Calculations on As substituting for Te (site 2 of 5) in Mg2BeCd2Te5 (space group R3m) (6.67% As) with DFT (PBE) yield a lattice parameter along the a axis of 4.462 Å, a length of lattice vector c of 56.04 Å, an average distance from the dopant site to its 4 nearest neighbors of 2.611 Å and a relative change in volume per atom of -1.762 %.
With PBEsol+D3(BJ), we obtain for a 2D slab of ordered Mg0.5Zn0.5Cl2 an EA of 2.96 eV.
With r2SCAN+rVV10, we obtain for barium orthostannate (Ba2SnO4) (space group I4/mmm, no. 139) a theoretical energy band gap of 2.95 eV.
With DFT (PBE), we obtain for ordered Na0.5Li0.5Ta0.5Nb0.5O3 (space group R3, no. 146) a transverse wave speed cT in a polycrystalline solid of 3.045 km s⁻¹ and a Debye temperature derived from elastic moduli of 442.7 K.
Calculations on MnPdTe2 (space group P-3m1, no. 164) with PW91 yield a net spin moment of 0.89 μ_B/atom.
Calculations on Ga2AlAs3 (11-20) (space group P3m1, no. 156) (film thickness 6.1 Å) with DFT (PBEsol) yield a theoretical energy band gap of 0.30 eV.
Calculations on the (110) face of copper (Cu) (film thickness 10.1 Å) with DFT (PBEsol) yield a workfunction of 4.59 eV. In the lab, it shows a work function of 4.5 eV (single crystal, (110) face, angle-resolved photoemission).
Calculations on MnPd4Zn (010) (space group P2_1/m, no. 11) (film thickness 6.2 Å) with DFT (PBE) (remark: not the ground state) yield a net spin moment of 0.81 μ_B/atom.